Calculated properties

ordered In₀.₅Ga₁.₅S₃ in P1 by r2SCAN meta-GGA => heat of formation -0.80 eV atom⁻¹
Zn₂CdS₂Se in Cmc2₁ by PET-MAD-S 1.6 (machine-learned potential) => heat of formation -0.91 eV atom⁻¹
MgZnGa6 in P4/mmm, Sn substituting for Ga (next to 8 Ga, 2 Mg and 2 Zn), 1 in 24 by r2SCAN meta-GGA => c 8.071 angstrom, ΔV_atom/V_atom 2.965 %
Mg₂Au₃Ag₄ in C2/m by r²SCAN-L => D(E) averaged from about 0.4 eV below to about 0.4 eV above EF 0.255 states/eV per atom
ZnIn₃AsSe₄ in P1, neutral Ar interstitial, 36-atom cell by RS-DDH+SOC => computed largest gap near EF 1.551 eV, computed highest occupied to lowest unoccupied eigenvalue gap 1.551 eV
Ag₄ZnIn₂(100) in C2/m, 5.8 Å film by r2SCAN meta-GGA (remark: doubtful) => D(E) averaged from about 0.2 eV below to about 0.2 eV above EF 0.394 states/eV per atom
Rh₂Pd₁₃ in P1̄ by r2SCAN meta-GGA (remark: doubtful: the run may have ended in a false, metastable or unconverged electronic or spin state) => D(E) averaged from about 0.4 eV below to about 0.4 eV above EF 1.623 states/eV per atom
Y₃MnAl₃Si₂ in P6̄2m by r2SCAN meta-GGA (remark: not the ground state) => net magnetic moment μ 0.28 μB per atom
hexagonal Fe₃Ge, Ni atom occupying a Fe lattice site, 16.7% Ni by PBEsol+SOC => D(E) averaged from about 0.4 eV below to about 0.4 eV above EF 0.840 states/eV per atom, total magnetic moment per cell 11.2 Bohr magnetons, maximum site-projected spin moment 2.279 Bohr magnetons, maximum magnitude of the site-projected orbital moment 0.062 Bohr magnetons
ScBiS2 in P1 by r2SCAN meta-GGA => a 3.915 angstrom, b lattice parameter 6.422 angstrom, c 8.209 angstrom
Ga₃Al₂B₃P₈ in P222, Si atom occupying a Ga lattice site (site 2 of 2), 1 in 6 by MACE-MPA-0+D3(BJ) (machine-learned potential) => energy of substitution 0.01 eV
Sr₇Ag₃ in P6₃mc, Li atom occupying an Ag lattice site, 16.7% Li by DFT (PBEsol) => D(E) averaged from about 0.4 eV below to about 0.4 eV above EF 0.933 states/eV per atom